[hybrid DFT (HSE06)] BN in F-43m, Na hopping between interstitial positions, path: the lowest for long-range travel, charge +1 (remark: not checked against measurements): lowest eigenvalue of the saddle-point elastic dipole tensor relative to the orientation-averaged ground state (positive for lattice expansion) = -20.4 eV, middle eigenvalue of ΔP = P_saddle − ⟨P_ground state⟩, with ⟨ ⟩ the average over orientations (positive for lattice expansion) = 23.4 eV, largest principal value of the saddle-point elastic dipole tensor relative to the orientationally averaged ground-state dipole tensor (positive for lattice expansion) = 23.4 eV
[r2SCAN+rVV10] α-cristobalite SiO2(101) terminated by 4.9 non-geminal single silanol groups per nm², reaction O-HfCl3* + tBuOH → O-HfCl2(OtBu)* + HCl (co-reactant's ligand exchange; following O-H* + HfCl4 → O-HfCl3* + HCl; the grafted Hf is bonded to one O and one OH of the surface), 1.63 nm² supercell: q_Bader of the reacting Hf atom at the TS = 2.61 e, q_Bader of the reacting Cl atom at the TS = -0.69 e, q_Bader of the reacting O atom at the TS = -1.20 e, q_Bader of the reacting H atom at the TS = 0.58 e
[LAK on r2SCAN geometries] amorphous multicomponent oxide with In, Ga and Zn cations in a mole ratio of 1:3:2, O atom (bonded to 2 Ga and 1 Zn; 3.37 Å from the defect) at interstitial H (charge -1; as H on metal; nearest metals Zn at 1.7 Å, Zn at 1.7 Å, Ga at 2.8 Å, Ga at 3.0 Å and Ga at 3.4 Å) (remark: such values missed their lab check; a learned potential made the glass; usually not the lowest form at this charge): NQCC C_Q for ¹⁷O = 5.85 MHz
[LAK on r2SCAN geometries] amorphous InGaZnO4, Ga atom (bonded to 4 O; 2.96 Å from the defect) at an O vacancy holding one H (charge -1; as H on metal; the missing O was bonded to 3 In and 1 Ga; nearest metals In at 1.6 Å, In at 1.8 Å, In at 2.2 Å, Zn at 3.5 Å and Ga at 3.6 Å) (remark: such values missed their lab check; a learned potential made the glass; metals trap two of the electrons, and in HSE06 such forms are almost never as stable as charge +1): ⁷¹Ga quadrupole coupling constant (C_Q) = 21.2 MHz
[CCSD(T)//ωB97X-D3(BJ)] gas-phase dissociative electron attachment e⁻ + SiEt(OMe) → Si(OMe) + C2H5⁻ (remark: not checked against measurements): thermochemical threshold at 0 K = 3.19 eV
[scalar-relativistic ωB97M-V] free pair of neutral gallium and lutetium atoms, most stable electronic state found, E = 0 for the dissociated atoms (remark: not checked against measurements): pair potential V(r) at r = 2.4 Å = -0.956 eV
[PBE0-D3(BJ)//ωB97X-D3(BJ)] gas-phase abstraction Ir(MeCp)(chd) + H → Ir(cyclo[C(CH2)CHCHCHCH])(chd) + H2, chd: 1,3-cyclohexadiene (remark: the same calculation in ωB97M-V missed its lab check on activation energies): activation enthalpy at 298 K relative to the separated reactants on the doublet surface = 15.6 kJ/mol
[DFT-PBEsol] Ru in P63/mmc, (0001) surface, assuming the surface does not reconstruct (remark: not checked against measurements): surface energy per unit area = 3.03 J/m²
[PBEsol ΔSCF on r2SCAN+rVV10 geometries] hydroxylated monoclinic HfO2(-111), with 2.3 terminal OH and 2.3 bridging OH per nm², C atom (in C6H16HfN2; bonded to 2 H, N and C; C-N 1.49 Å, C-C 1.53 Å) of the adsorbed product of the step O-H* + O-Hf(NEtMe)3* → (O)2Hf(NEtMe)2* + HNEtMe (earlier: Hf(NEtMe)4 binds at O-H and loses NEtMe as HNEtMe), coverage 0.76 per nm² (remark: not checked against measurements; the product may have lower forms): C 1s binding energy shift relative to C bonded to 2 H, N and C in gas-phase Hf(NEtMe)4 = -0.95 eV
[r2SCAN + transition-state theory] interstitial H in amorphous In-Ga-Zn-O with an In:Ga:Zn atomic ratio of 2:1:2, mean of the values at the individual sites (remark: a learned potential made the glass; not checked against measurements; in r2SCAN it would probably ionise first at some sites): log10 of the hop rate (s⁻¹) for the lowest-barrier H jump between metal atoms, charge state -1, 100 °C = 1.9, log10 of the hop rate (s⁻¹) for the lowest-barrier H jump between metal atoms, charge state -1, 250 °C = 5.2, log10 of the hop rate (s⁻¹) for the lowest-barrier H jump between metal atoms, charge state -1, 400 °C = 7.0
[rev-vdW-DF2] H2 on Al/Ni-terminated NiAl(110) in the presence of preadsorbed Al(CH3) (7.5 × 10¹⁴ cm⁻²), supercell area of 0.94 nm² (remark: this method missed its lab check on clean surfaces): E_ads (negative if bound) = -0.06 eV, ΔE_ads relative to the clean surface (positive = weaker adsorption) = -0.02 eV
[scalar-relativistic ωB97M-V] free pair of neutral boron and hafnium atoms, most stable electronic state found, E = 0 for the dissociated atoms (remark: not checked against measurements): pair potential V(r) at r = 0.45 Å = 772.4 eV, pair potential V(r) at r = 0.5 Å = 561.8 eV, pair potential V(r) at r = 0.6 Å = 315.5 eV
[DFT (LDA)] Ruddlesden-Popper form of Ca3Ti2O7, stress-free, space group Cmc21, the ideal Ruddlesden-Popper cell's axes a ≤ b, single domain at 0 K and fixed strain (remark: the same calculation in r2SCAN+rVV10 missed its lab check; the cell is polar, so this may be a frozen ferroelectric's response): static dielectric constant ε0 in the a direction = 75.5, static dielectric tensor component εbb = 75.5, static permittivity εc = 24.6
[vdW-DF2] SiF2 adsorbed on the clean W(110) surface, molecular adsorption, coverage 0.88 nm⁻²: shortest Si_ads–W_surf bond distance = 2.57 Å
[ωB97M-V without VV10//ωB97X-D3(BJ)] gaseous ScCl3(AsH3), name: (arsine)trichloroscandium (remark: not checked against measurements): electronic contribution to the mean static polarizability = 16.1 Å3
[optB88-vdW//PBE0-D3(BJ)] gas-phase reaction Al(CH3CH(CH2)CH3)2(Me-amd) → Al(CH3CH(CH2)CH3)(Me-amd) + CH3CH(CH2)CH3, Me-amd: N,N'-dimethylacetamidinate (remark: not checked against measurements): enthalpy of reaction at 298 K = 320.2 kJ/mol